Computed values

crystal & symmetry & system & method & remark & length of the most stretched In–P bond at 12.5% tensile strain [angstrom] & length of the most stretched In–P bond at 15% tensile strain [angstrom] & length of the most stretched In–P bond at 16.7% tensile strain [angstrom] & length of the most stretched In–P bond at 17.5% tensile strain [angstrom] & length of the most stretched In–P bond at 18.1% tensile strain [angstrom] \\
\hline
indium phosphide (InP) & No. 216 & ordered substitutional alloy with C occupying 1/8 of the In sites, neutral In7CP8 cell of symmetry R3m, in tension along [111], other stresses relaxed & r²SCAN & the cell distorts with no load, and only one orientation of that was followed & 2.810 & 2.900 & 2.972 & 3.023 & 3.064 \\